First-principles data

amorphous InGaZnO4 with 6.9×10¹⁴ OH/cm², reaction O-H* + HfCl4 → O-HfCl3* + HCl at a full inhibitor layer of (dimethylamino)trimethylsilane (bound by SiMe3(NMe2) + H* → SiC3H9* + C2H7N; 3.4 per nm²), less one molecule per cell,, 1.16 nm² cell, gas at 10 Pa | transition-state theory on optB88-vdW//r2SCAN+rVV10 (remark: not checked against measurements; from a constrained structure, not a true saddle; one patch of a glass that a learned potential made; the rate leaves out the wait in a deeper state, so may be far too fast; the slab has a lower form; the top may be a constrained point on the way into the layer; with estimated vibrations) | log10 k_fwd (k_fwd in s⁻¹, adsorbed reactant) at 250 °C 8.5
Σ31 (7-32)[11-2] symmetric tilt grain boundary in fcc Ir | DFT (r2SCAN) (remark: not checked against measurements) | work of separation into two free surfaces 4.66 J/m2
cluster of 6 Cu atoms on pristine, unpassivated wurtzite ZnO(10-10), unreacted with the surface | r2SCAN+rVV10 (remark: this method missed its lab check) | energy of the heaped or upright form less the flat-lying form 0.21 eV
protolytic elimination of HCl from MoCl4 + CH3OH to form Mo(CH3O)Cl3 in the gas phase | transition-state theory with Eckart tunneling on PBE0-D3(BJ)//ωB97X-D3(BJ) (remark: the same calculation in ωB97M-V missed its lab check on rates) | log10(k∞/cm³ molecule⁻¹ s⁻¹) at 100 °C -13.5 | log10(k∞/cm³ molecule⁻¹ s⁻¹) at 200 °C -13.5 | log10(k∞/cm³ molecule⁻¹ s⁻¹) at 300 °C -13.4 | log10(k∞/cm³ molecule⁻¹ s⁻¹) at 400 °C -13.3
MoSe2/Ga2Se3 heterobilayer with polar α-In2Se3-type Ga2Se3, 2×2 on √3×√3 cells, rotated by 30°, the polar layer strained to fit, the polar layer's dipole towards MoSe2, which lies on its fourfold side | HSE06 on r2SCAN+rVV10 geometries (remark: not checked against measurements) | valence-band offset ΔEv (MoSe2 minus polar layer) -0.292 eV | vacuum-aligned VBM of MoSe2 (vacuum taken below the polar layer) -6.991 eV | E_CBM(MoSe2) − E_CBM(polar layer) -0.237 eV | conduction band minimum of MoSe2 relative to the vacuum level below the polar layer -5.062 eV
substitutional Al_Zr in a TiN(111)/o-Hf0.5Zr0.5O2/TiN(111) stack, 2.8 Å from the electrode's outer plane at interface 1, at a site bonded to 6 O, 6.3×10¹³ per cm² | DFT-PBEsol (remark: one site in one model) | electrons donated by the defect to the electrode (Bader) -0.36 | qB(Al), the net Bader charge 1.60 e
Si0.5Ge0.5(100)-(2×1) with its dimer atoms each bearing one F, etch step H(g) → H (on its neighbour Si), with the surface's Ge-Si parted (the first reaction of H• near the Ge-Si dimer bond of (*Si)2(*SiF)GeF), at a site where one Si atom starts bonded to F at 1.59, Ge at 2.38, Ge at 2.39, Ge at 2.46 Å, 1.22 nm² cell | r2SCAN+rVV10 (remark: its electronic state is in doubt; one random arrangement of the alloy) | zero-point vibrational energy correction to the reaction energy, separated reactants to product 0.20 eV
anatase TiO2 co-doped with 1 Sr on Ti and 2 F on O sites per 8 formula units, lowest arrangement found, stress-free, space group P-42m | HSE06 on r2SCAN+rVV10 geometries (remark: not checked against measurements) | calculated energy band gap 3.6 eV
Si(001)-2×1 with all other surface sites capped by H, band of the Ge-Cl stretch of Cl bonded to Ge (one mode per cell) at the reacting site after the step SiH2Cl2(g) → SiH2Cl* + Cl* (at neighbouring atoms of two dimers in one row (bare Ge and bare Ge)), 2.4 nm² cell | rev-vdW-DF2 (remark: the product may have lower forms) | harm. freq. 364 cm-1
the aqueous oxidation of the Si-Ge bond of SiH2F-GeH3 (a cluster model of SiGe) by HO2⁻, 3 further explicit waters, etchant at 1 mol/L, an alternative to the lowest path found, multistep oxidation | LC-ωPBE-D3(BJ)/SMD//B3LYP-D4 (remark: this method missed its lab check; rough, as a constrained structure stands in for a saddle; ωB97M-V's barriers for Ge and SiGe are far above those from measured etch rates) | overall free-energy barrier ΔG‡ (25 °C, largest climb from the reactants or any earlier minimum) 55.1 kJ mol⁻¹
a-SiO2 with OH coverage of 4.1 nm⁻², C atom (in a molecule with no bond to the surface; bonded to 2 H, N and C; one of 2 alike) of intact adsorbed SiMe3(NEt2), coverage 0.69 per nm² | PBEsol ΔSCF on r2SCAN+rVV10 geometries (remark: not checked against measurements; one small patch, and a learned potential made the glass; the surface is metastable, as it has a lower form; at best metastable, as a reacted form is lower) | core-level C 1s binding-energy shift (relative to C bonded to 2 H, N and C in gaseous SiMe3(NEt2)) 0.35 eV
5-layer stack of BN in Ab Bc Ca Ab Ba stacking, sites lettered from the bottom, anions in capitals | HSE06-D3(BJ) on r2SCAN+rVV10 geometries (remark: not checked against measurements) | dipole potential step (upper vacuum relative to lower vacuum) 349.2 mV | out-of-plane 2D polarization (positive upward) 3.092 pC/m
amorphous In-Ga-Zn oxide (In:Ga:Zn = 2:1:2), H atom (of a hydroxyl; nearest O at 1.017 and 1.58 Å; its O has Ga at 1.93 Å (which has 5 O), Zn at 2.12 Å (5 O), In at 2.27 Å (5 O)) at an O vacancy holding two H (charge +2; as one H on metal and a hydroxyl; the missing O was bonded to 2 In, 1 Ga and 1 Zn; nearest metals Zn at 1.9 Å, In at 2.2 Å, Ga at 2.4 Å, In at 2.6 Å and Zn at 3.2 Å) | LAK on r2SCAN geometries (remark: such values missed their lab check, which had only other elements; a learned potential made the glass) | ²H NMR quadrupolar coupling parameter C_Q 0.149 MHz | asymmetry ηQ of the quadrupole coupling tensor 0.02
hexagonal Nb5Ga4 (No. 193), r2SCAN structure | DFT (r2SCAN) | specific Sharvin conductance, (0001) plane 0.306 ×10¹⁵ S/m² | specific Sharvin conductance, (10-10) plane 0.270 ×10¹⁵ S/m² | specific Sharvin conductance, (11-20) plane 0.270 ×10¹⁵ S/m² | specific Sharvin conductance, (10-11) plane 0.303 ×10¹⁵ S/m²
a shorted capacitor of wurtzite GaN (0001) between Cr(110) electrodes, 8 cation planes thick, bcc Cr strained to fit the film, single domain, at the interface that the polarization points away from | r2SCAN+rVV10 (remark: not checked against measurements; an interface reacted) | film–electrode spacing, measured from the outermost cations to the first electrode plane 2.28 Å | Δz_buckling (first electrode layer) 0.64 Å | net Bader charge on the half of the electrode adjacent to the interface 8.71 e/nm² | Bader atomic charge averaged over the film's outermost N atoms -1.60 e | maximum N–cation rumpling at the film's termination (positive for N outward) 3.31 Å
α-quartz germania, boron dopant on a germanium site (B_Ge), in its lowest form at each charge | hybrid DFT (HSE06) (remark: not checked against measurements) | Ω_rel at q = 0 -8.9 Å3
cubic copper (No. 225), S_Cu at the (111) intrinsic stacking fault | DFT (r2SCAN) (remark: not checked against measurements) | E_seg at the site nearest the fault plane, negative for binding -0.145 eV
indium(III) nitride, hydrogen dopant on a nitrogen site (H_N), charge +2, no free-carrier scattering, 1e20 defects/cm³, averaged over directions | HSE06 (partly with r2SCAN force constants) + T-matrix and Boltzmann transport (remark: the same calculation in r2SCAN missed its lab check on dopants that give free carriers; the defect's scattering is probably a little low; rough, as an atom is too loosely held to be harmonic) | phononic thermal conductivity kph at 200 K 57.0 W/(m K) | phononic thermal conductivity kph at 400 K 35.0 W/(m K) | phononic thermal conductivity kph at 600 K 26.0 W/(m K)
Co_4 on O-terminated TiN(111), O filling every site of the next N layer, lowest flat-lying form | r2SCAN+rVV10 (remark: an idealized termination) | d_min(Co-Co) in the cluster 2.20 Å | nearest-neighbor distance to a surface O atom 1.87 Å | net Bader charge of the cluster 1.65 e | total Hirshfeld spin moment of the cluster 8.4 Bohr magnetons | cluster–substrate binding energy excluding the relaxation of the detached cluster (positive = bound) 4.41 eV
4-layer stack of H-MoTe2 in AbA CaC BcB CbC stacking, sites lettered from the bottom, anions in capitals | optB86b-vdW (remark: not checked against measurements) | in-plane lattice constant held at the single-layer value 3.518 Å | interlayer E_bind (per interface) 25.30 meV/Å² | dipole potential step (upper vacuum relative to lower vacuum) 113.5 mV | out-of-plane 2D polarization (positive upward) 1.005 pC/m
reaction cyclo[C(CHCH3)CHCHCHCH]* → cyclo[C(CH)CHCHCHCH]* + CH3* on Ni-terminated δ-Ni2Si(100) (axes b < a < c) | harmonic transition-state theory on rev-vdW-DF2 (remark: this method missed its lab check on barriers) | 200 °C forward rate constant, log10(k/s⁻¹) -2.9 | 300 °C forward rate constant, log10(k/s⁻¹) -0.1 | 400 °C forward rate constant, log10(k/s⁻¹) 1.9 | log10 of the reverse rate constant in s⁻¹ at 300 °C, per site at unit coverages 6.1 | log10 of the reactive sticking coefficient at 300 °C 0.0
(2×2)-O/Ru(0001) (0.25 ML, hcp hollow), C atom (bonded to 3 H and N; C-N 1.45 Å; one of 3 alike) of intact adsorbed Al(NMe2)3, coverage 0.99 per nm² | r2SCAN+rVV10 | C-H bond length (min) 1.09 Å | length of the longest carbon–hydrogen bond 1.10 Å | vertical position with respect to the top non-H surface atom prior to adsorption 2.8 Å
CH3CCHC(CH2)O on Mo(321) | rev-vdW-DF2 | sum of net atomic Bader charges over the adsorbate -1.75 e | work function change upon adsorption at one adsorbate per 1.11 nm² -0.37 eV | largest harmonic frequency of the adsorbed species 3026 cm-1
a-InZnO (In:Zn = 1:3), Zn atom (bonded to 4 O at 1.94 to 2.08 Å) (the higher in coupling of 2 such), defect-free, quenched sample 4 | LAK on r2SCAN geometries (remark: such values missed their lab check; a learned potential made the glass) | electric quadrupole interaction constant C_Q(⁶⁷Zn) 28.3 MHz